Calculated properties

BaNdMn2O5 [P4/mmm]
functional: r2SCAN+U
net moment without 4f moments: 0.00 μB per formula unit

DyCoSn2 [P-1]
functional: r²SCAN
net moment without 4f moments: 0.00 μB per formula unit

TbMnSi [Pnma]
functional: r²SCAN
net moment without 4f moments: 0.00 μB per formula unit

double perovskite Pr2CoTiO6
functional: r2SCAN+U
net moment without 4f moments: 0.00 μB per formula unit

Tm2Mn12P7 [P-6]
functional: r²SCAN
net moment without 4f moments: 0.00 μB per formula unit

Tm2CuB4O10 [P21/c]
functional: r²SCAN
net moment without 4f moments: 1 μB per formula unit
magnetisation without 4f moments: 0.078 T

ThCr2Si2-type PrCo2Si2
functional: r²SCAN
net moment without 4f moments: 0.00 μB per formula unit

Pr2B5 [C2/c]
functional: r²SCAN
net moment without 4f moments: 0.27 μB per formula unit
magnetisation without 4f moments: 0.032 T
spin polarisation at Fermi level percent without 4f moments: 18